r²SCAN with spin–orbit coupling + Boltzmann transport with a constant mean free path predicts that IrIn3 (space group P42/mnm) (r2SCAN structure) (remark: not checked against measurements) has an orbital MR (B ⊥ I, Bλ = 100 T nm, three-axis average) of 3.0 %, an orbital MR (B ⊥ I, Bλ = 1000 T nm, three-axis average) of 100 %, a longitudinal orbital MR ratio [ρ(B) − ρ(0)]/ρ(0) at Bℓ = 100 T nm, three-axis mean of 1.9 % and a longitudinal orbital MR ratio [ρ(B) − ρ(0)]/ρ(0) at Bℓ = 1000 T nm, three-axis mean of 35 %.
HSE06 + Boltzmann transport with a constant mean free path predicts that elemental iodine (I) (space group #71) (relaxed using the r2SCAN functional, a the shortest axis and c the longest) (remark: not checked against measurements; without dispersion, so weakly bound layers or chains may lie too far apart; the lattice has imaginary phonons at 295 K in one or more functionals) has an orbital MR (B ⊥ I, Bλ = 100 T nm, three-axis average) of 0.10 %, an orbital MR (B ⊥ I, Bλ = 1000 T nm, three-axis average) of 8.7 %, a longitudinal orbital MR ratio [ρ(B) − ρ(0)]/ρ(0) at Bℓ = 100 T nm, three-axis mean of 0.093 % and a longitudinal orbital MR ratio [ρ(B) − ρ(0)]/ρ(0) at Bℓ = 1000 T nm, three-axis mean of 6.6 %.
LAK + Boltzmann transport with a constant mean free path predicts that SrSn3 (space group R-3m) (r2SCAN structure) (remark: not checked against measurements) has an orbital MR (B ⊥ I, Bλ = 100 T nm, three-axis average) of 4.5 %, an orbital MR (B ⊥ I, Bλ = 1000 T nm, three-axis average) of 78 %, a longitudinal orbital MR ratio [ρ(B) − ρ(0)]/ρ(0) at Bℓ = 100 T nm, three-axis mean of 2.4 % and a longitudinal orbital MR ratio [ρ(B) − ρ(0)]/ρ(0) at Bℓ = 1000 T nm, three-axis mean of 33 %.
HSE06 + Boltzmann transport with a constant mean free path predicts that pentavanadium trisilicide (V₅Si₃) (space group #140) (cell and coordinates from the r²SCAN meta-GGA) (remark: not checked against measurements) has an orbital MR (B ⊥ I, Bλ = 100 T nm, three-axis average) of 6.3 %, an orbital MR (B ⊥ I, Bλ = 1000 T nm, three-axis average) of 110 %, a longitudinal orbital MR ratio [ρ(B) − ρ(0)]/ρ(0) at Bℓ = 100 T nm, three-axis mean of 2.6 % and a longitudinal orbital MR ratio [ρ(B) − ρ(0)]/ρ(0) at Bℓ = 1000 T nm, three-axis mean of 33 %.